Calculated properties

At the r2SCAN+rVV10 level, Nb(110) on HfO2(210) (polar orthorhombic hafnia structure) (remark: this method failed a lab check: a work of adhesion's change between two substrates) shows a separation work of 1.73 J m⁻², a work of adhesion (capped at twice the metal surface energy) of 1.73 J m⁻² and a Young–Dupré contact angle of 108 °.

At the r2SCAN+rVV10 level, a film of monoclinic Al₂O₃(100) on K₃P(101̄1) shows an ideal work of separation (W_sep) of 0.51 J m⁻², a shortest distance across the interface of 2.46 Å and an interfacial dipole shift of 2.05 eV.

At the r2SCAN+rVV10 level, a film of Ga₂Te₅(121) on GaTe(201̄) shows an ideal work of separation (W_sep) of 0.22 J m⁻², a shortest distance across the interface of 3.72 Å and an interfacial dipole shift of 0.17 eV.

At the r2SCAN+rVV10 level, Fe(110) on Mo2N(101) (anti-anatase structure) (remark: this method failed its lab check) shows a separation work of 4.08 J m⁻², a work of adhesion (capped at twice the metal surface energy) of 4.08 J m⁻² and a Young–Dupré contact angle of 64 °.

At the r2SCAN+rVV10 level, a film of Co₂Si(101) on Bi₂Te₃(0001) (remark: this method failed a lab check: work of separation) shows an ideal work of separation (W_sep) of 1.71 J m⁻².

According to r2SCAN+rVV10, F-43m NbRuSb(100) on P4/nmm AcOCl(001) has an ideal work of separation (W_sep) of 1.08 J m⁻², a shortest distance across the interface of 2.63 Å and an interfacial dipole shift of 0.39 eV.

According to r2SCAN+rVV10, the fluorite-type SrF₂(110)/Ni(111) interface (remark: this method failed a lab check: a work of adhesion's change between two substrates) has a separation work of 0.52 J m⁻², a work of adhesion (capped at twice the metal surface energy) of 0.52 J m⁻² and a Young–Dupré contact angle of 142 °.

At the r2SCAN+rVV10 level, P4/nmm LaOCl(001) on I41/amd YPO4(110) shows an ideal work of separation (W_sep) of 0.51 J m⁻², a shortest distance across the interface of 2.72 Å and an interfacial dipole shift of 0.00 eV.

At the r2SCAN+rVV10 level, Pnnm NiSb2(110) on Pbam PbZrO3(100) (remark: this method failed a lab check: work of separation) shows an ideal work of separation (W_sep) of 0.65 J m⁻².

According to r2SCAN+rVV10, the caesium chloride-type RuSi(110)/Cu(001) interface has a separation work of 3.14 J m⁻², a work of adhesion (capped at twice the metal surface energy) of 3.14 J m⁻², a Young–Dupré contact angle of 56 ° and an equilibrium interfacial distance d_0 of 2.06 Å.

At the r2SCAN+rVV10 level, Fm-3m Ba2MgWO6(100) on P42/nmc ZrO2(001) shows an ideal work of separation (W_sep) of 1.35 J m⁻², a shortest distance across the interface of 1.95 Å and an interfacial dipole shift of -0.78 eV.

According to r2SCAN+rVV10, a film of tetragonal PbTiO₃(210) on Ba₃TiS₅(001) has an ideal work of separation (W_sep) of 1.39 J m⁻², a shortest distance across the interface of 2.24 Å and an interfacial dipole shift of 0.97 eV.

According to r2SCAN+rVV10, a film of Pd₁₃Te₃(100) on SrSe(100) (remark: this method failed a lab check: work of separation) has an ideal work of separation (W_sep) of 1.17 J m⁻².

At the r2SCAN+rVV10 level, the Ti-ended aluminium diboride-type TiB₂(0001)/La(001) interface shows a separation work of 2.74 J m⁻², a work of adhesion (capped at twice the metal surface energy) of 1.68 J m⁻², a Young–Dupré contact angle of 0 ° and an equilibrium interfacial distance d_0 of 2.67 Å.

According to r2SCAN+rVV10, a film of BaSb₂O₆(101̄1) on SnTe(110) has an ideal work of separation (W_sep) of 0.48 J m⁻², a shortest distance across the interface of 2.11 Å and an interfacial dipole shift of 0.13 eV.

At the r2SCAN+rVV10 level, a film of P₂O₅(100) on ZnSe(110) shows an ideal work of separation (W_sep) of 0.18 J m⁻², a shortest distance across the interface of 2.28 Å and an interfacial dipole shift of -0.23 eV.